{"formula": "BaMnBiF", "sg": "P4/nmm", "case": "gap: HSE06, wavelength: 193, thickness: 500", "xc": "DFT (r2SCAN)", "calculated EP at the smallest direct gap [eV]": 1.63}
{"formula": "MgSc2O4", "sg": "Fd-3m", "xc": "DFT (r2SCAN)", "bulk modulus B0 [GPa]": 156}
{"formula": "CaTiAs2", "sg": "R-3m", "xc": "DFT (r2SCAN)", "enthalpy of formation [eV atom⁻¹]": -1.19}
{"formula": "B2CS", "sg": "I-42d", "xc": "r2SCAN+rVV10", "calculated energy band gap [eV]": 1.58}
{"formula": "diantimony trisulfide", "sg": "Pnma", "xc": "r2SCAN with spin-orbit coupling", "Rashba contribution to the spin texture at the conduction band edge (r2SCAN) [%]": 0.00, "ΔE_valley (VBM, r2SCAN) [meV]": 0.000}
{"formula": "Ba2Pd2Sn", "sg": "Fdd2", "case": "(111) surface", "xc": "DFT (r2SCAN)", "surface formation energy [J m⁻²]": 0.65}
{"formula": "ScHf2N3", "sg": "Immm", "xc": "r2SCAN, for the best-conducting or the mean polarisation", "lowest plasmon resonance energy (max-conductivity or avg. polarization) [eV]": 2.85}
{"formula": "Ge2N3H", "sg": "Cmc21", "xc": "hybrid DFT (HSE06)", "calculated minimum direct band gap [eV]": 4.75, "calculated Eg (with SOC) [eV]": 4.55}
{"formula": "Hf6C(01-12) surface", "sg": "P-3m1", "xc": "DFT (r2SCAN)", "work function [eV]": 3.93}
{"formula": "Ag2BeSnSe4", "sg": "I-4", "xc": "r2SCAN+rVV10", "ρ_calc [g cm⁻³]": 5.68, "energy above the convex hull of competing phases [meV atom⁻¹]": 15, "E_coh per atom [eV atom⁻¹]": 3.50}
{"formula": "Cu2ZnSnTe3Se", "sg": "Cm", "xc": "hybrid DFT (HSE06)", "calculated minimum direct band gap [eV]": 0.51}
{"formula": "rhombohedral lanthanum tungsten nitride", "xc": "derived from AMSET without the carriers' screening of phonons (r2SCAN's bands fitted to HSE06's, with spin-orbit coupling), and from the phonons' Boltzmann equation (r2SCAN)", "dimensionless figure of merit at 900 K, optimised over electron concentration, with the phonon thermal conductivity scaled from 300 K": 0.453}